[r2SCAN+rVV10] InAu6Cr (space group P4/mmm), Cr-site Co, sublattice concentration 1/4 (remark: not the ground state): near-Fermi-level density of states (DOS, window half-width ≈ 0.4 eV) = 0.354 states/eV per atom, degree of spin polarisation around E_F = 4.86 %, net spin magnetization integrated over the cell = 14.73 Bohr magnetons, largest on-site spin moment = 3.979 Bohr magnetons
[r2SCAN+SOC] HfPd3Al2 (space group P-3m1), Au substituting for Pd (next to 7 Al, 1 Hf and 6 Pd), 1 in 18 (remark: doubtful: it includes the strain energy of another functional's geometry): substitutional energy = 0.88 eV
[GGA-PBEsol] Au3In4Sn2 (space group I-4m2), (100) surface, 9.3 Å film: vacuum work function = 4.38 eV
[r²SCAN] RuZr4 (space group I4/m), (101)-oriented surface, 12.1 Å thick: vacuum work function = 3.17 eV
[optB88-vdW] ZrSc2Mg (space group P4/mmm), Zr-site W, sublattice concentration 1/8 (remark: doubtful: it includes the strain energy of another functional's geometry): substitutional energy = 0.83 eV
[GGA-PBEsol] RhPtNiGa (space group F-43m), (110) surface, 4.2 Å film: average nearest-neighbor distance ⟨d_NN⟩ = 2.526 angstrom, film thickness (nucleus to nucleus) = 2.402 angstrom, minimum distance between any two atoms = 2.499 angstrom
[r2SCAN+D3(BJ)] Hf4S3Se5 (space group P3m1), Se-site Sb (site 4 of 5), sublattice concentration 1/20: substitutional energy = 2.80 eV
[HSE] GaInTe3 (space group P2_1/c): minimum distance between any two atoms = 2.602 angstrom
[r²SCAN] CoTiGe2 (space group P4/nmm), (100)-oriented surface, 5.5 Å thick: near-Fermi-level density of states (DOS, window half-width ≈ 0.2 eV) = 0.735 states/eV per atom
[optB88-vdW] Zn4Au3MgBa2 (space group P-4m2), Mg-site Mn, sublattice concentration 1/4 (remark: doubtful: it includes the strain energy of another functional's geometry): substitutional energy = 1.33 eV
[r²SCAN] In9Mg2Sr (space group P4/mmm), neutral In vacancy (site 1 of 4), 24 atoms per supercell: near-Fermi-level density of states (DOS, window half-width ≈ 0.4 eV) = 0.406 states/eV per atom
[PBEsol+D3(BJ)] copper zinc tin sulfide (space group P-42c), neutral Sn vacancy, 32 atoms per supercell: computed widest band gap in the vicinity of the Fermi level = 0.341 eV, computed energy gap between occupied and unoccupied states = 0.000 eV
[r²SCAN] Ta5HfC6 (space group P4/mmm), neutral C vacancy (site 4 of 4), 48 atoms per supercell: avg. 1NN radial relaxation around the defect (+ outward, − inward) = 0.050 angstrom, maximum displacement of a host atom from its unrelaxed position = 0.050 angstrom
[r²SCAN] InCu2Rh (space group P4/mmm), In-site Hg, sublattice concentration 1/8: substitutional energy = 0.85 eV
[PET-OMat-S (machine-learned potential)] CsCl-type CuGd, (110)-oriented surface, 9.7 Å thick: surface energy γ = 0.67 J/m^2
[r2SCAN+D3(BJ)] Ag3Cs3As2 (space group R-3m) (remark: doubtful: it includes the strain energy of another functional's geometry): formation enthalpy = -0.42 eV per atom